Calculated properties

thermal ALD of Ir on Ir(100) from Ir(acac)(CO)2, then O3, then H2, doses: 10 Pa for 2 s then 100 Pa for 10 s then 100 Pa for 10 s, with 5 s purges, acac: acetylacetonate by a mean-field microkinetic model on rev-vdW-DF2 (worse than guessing on published processes) (remark: this model missed its lab check; the model has no sink for the precursor's carbon, so any that stays limits growth; etching; that may be false, as this functional puts deposition too far uphill; the outcome rests on a by-product's vapour pressure, which is very unsure; etching may be this functional's error) => net growth per cycle (GPC) of Ir at 400 °C -4.4 atoms/nm²